Within RPBE, Mo diffusion along the Σ7 (21-30)[0001] symmetric tilt grain boundary in hcp Ru (remark: the same calculation in r2SCAN missed its lab check) is found to have an Arrhenius activation energy for diffusion along [4-510], including any point-defect formation term of 3.51 eV.
Re diffusion along the bcc Mo Σ3[1-10](111) STGB was studied in r2SCAN meta-GGA (remark: this method missed its lab check), where its Arrhenius activation energy for diffusion along [1-10], including any point-defect formation term equals 2.47 eV, its Arrhenius activation energy for diffusion along [11-2], including any point-defect formation term equals 2.48 eV, its activation energy difference relative to bulk diffusion, along the easiest direction equals -2.10 eV and its Ea,gb(min) − Ea,bulk + ΔE_seg equals -2.57 eV.
Within r2SCAN meta-GGA, volume diffusion of hafnium in copper (remark: this method missed its lab check) is found to have a Q = E_f + Em (E_f = 0 if no defect must form) of 1.64 eV.
Within RPBE, Si diffusion along the coincidence interface of Mo(001) with TiN(001) (lattices matched 8:9 by surface cells, in-plane rotation 45°, TiN lattice strained to fit by -0.7% and -0.7%) (remark: the same calculation in r2SCAN missed its lab check; an idealized interface) is found to have an Arrhenius activation energy for diffusion along [010], including any point-defect formation term of 3.17 eV, an Arrhenius activation energy for diffusion along [-100], including any point-defect formation term of 3.17 eV, an activation energy difference relative to bulk diffusion, along the easiest direction of -0.62 eV and an Ea,gb(min) − Ea,bulk + ΔE_seg of -2.35 eV.
Within GGA-PBEsol, Ni diffusing along the Rh(111)/TiN(111) CSL interface (Ti termination) (lattices matched 16:13 by surface cells, in-plane rotation 13.9°, TiN lattice strained to fit by -0.4% and -0.4%) (remark: the same calculation in r2SCAN missed its lab check; an idealized interface; metastable, as the host can rebuild around the defect) is found to have an Arrhenius activation energy for diffusion along [-101], including any point-defect formation term of 3.61 eV, an Arrhenius activation energy for diffusion along [1-21], including any point-defect formation term of 3.61 eV, an activation energy difference relative to bulk diffusion, along the easiest direction of -0.16 eV and an Ea,gb(min) − Ea,bulk + ΔE_seg of -0.38 eV.
B diffusion along the coincidence interface of Rh(111) with Al-terminated α-Al2O3(0001) (matched at 3:1 surface cells, rotated by 30°, Al2O3 strained by -2.2% and -2.2%) was studied in RPBE (remark: the same calculation in r2SCAN missed its lab check; an idealized interface; the cell's two interfaces act on each other across the thin layer), where its Arrhenius activation energy for diffusion along [-101], including any point-defect formation term equals 1.27 eV and its Arrhenius activation energy for diffusion along [1-21], including any point-defect formation term equals 1.27 eV.
Within RPBE, Si diffusion along the Σ7 (321)[-111] symmetric tilt grain boundary in bcc W (remark: the same calculation in r2SCAN missed its lab check) is found to have an Arrhenius activation energy for diffusion along [-111], including any point-defect formation term of 0.73 eV, an Arrhenius activation energy for diffusion along [1-45], including any point-defect formation term of 4.30 eV, an activation energy difference relative to bulk diffusion, along the easiest direction of -3.95 eV and an Ea,gb(min) − Ea,bulk + ΔE_seg of -5.15 eV.
Bi diffusion along the coincidence interface of Cu(111) with N-terminated TiN(111) (matched at 4:3 surface cells, rotated by 30°, TiN strained by -2.4% and -2.4%) was studied in GGA-PBEsol (remark: the same calculation in r2SCAN missed its lab check; an idealized interface), where its Arrhenius activation energy for diffusion along [-101], including any point-defect formation term equals 1.25 eV, its Arrhenius activation energy for diffusion along [1-21], including any point-defect formation term equals 1.25 eV, its activation energy difference relative to bulk diffusion, along the easiest direction equals -0.31 eV and its Ea,gb(min) − Ea,bulk + ΔE_seg equals -0.42 eV.
B diffusion along the Cu(111)/Ta-terminated WC-type TaN(0001) coincidence interface (lattices matched 4:3 by surface cells, in-plane rotation 30°, TaN lattice strained to fit by -0.6% and -0.6%) was studied in r2SCAN meta-GGA (remark: this method missed its lab check; an idealized interface; may depend on the cell's width), where its Arrhenius activation energy for diffusion along [-101], including any point-defect formation term equals 0.45 eV, its Arrhenius activation energy for diffusion along [1-21], including any point-defect formation term equals 0.45 eV, its activation energy difference relative to bulk diffusion, along the easiest direction equals -0.51 eV and its Ea,gb(min) − Ea,bulk + ΔE_seg equals -1.98 eV.
Within r2SCAN meta-GGA, In diffusion along the coincidence interface of Ru(0001) with Ti-terminated TiN(111) (matched at 16:13 surface cells, rotated by 13.9°, TiN strained by 0.3% and 0.3%) (remark: this method missed its lab check; an idealized interface) is found to have an Arrhenius activation energy for diffusion along [2-1-10], including any point-defect formation term of 3.80 eV, an Arrhenius activation energy for diffusion along [01-10], including any point-defect formation term of 3.80 eV, an activation energy difference relative to bulk diffusion, along the easiest direction of -0.97 eV and an Ea,gb(min) − Ea,bulk + ΔE_seg of -1.69 eV.